{"compound": "B₄Co₃Fe", "space_group": "Pm, #6", "method": "r²SCAN", "remark": "the magnetic order is undecided", "largest atomic moment [μB]": 1.68, "magnetisation [T]": 0.196, "size of the spin polarisation at Fermi level [%]": 52, "lead of parallel spins over the best other order [meV per magnetic atom]": 0.0}
{"compound": "Ti5Sn", "space_group": "Cmmm", "method": "r²SCAN", "largest atomic moment [μB]": 0.98, "magnetisation [T]": 0.00, "size of the spin polarisation at Fermi level [%]": 0.00, "lead of parallel spins over the best other order [meV per magnetic atom]": -40}
{"compound": "CuO₁₂Ru₃", "space_group": "R3c, #161", "method": "r²SCAN+U", "remark": "the magnetic order is undecided", "largest atomic moment [μB]": 0.15, "magnetisation [T]": 0.04}
{"compound": "OPdTi₃", "space_group": "I4/mcm, #140", "method": "r²SCAN", "remark": "the magnetic order is undecided", "largest atomic moment [μB]": 0.37, "magnetisation [T]": 0.23, "size of the spin polarisation at Fermi level [%]": 19, "lead of parallel spins over the best other order [meV per magnetic atom]": 4}